Compound & Symmetry & Functional & Volume [Å³ per atom] \\
\hline
Mg4AgGa5 & #123 & GGA-PBEsol & 18.0 \\
TiRu3Al2 & #123 & GGA-PBEsol & 13.5 \\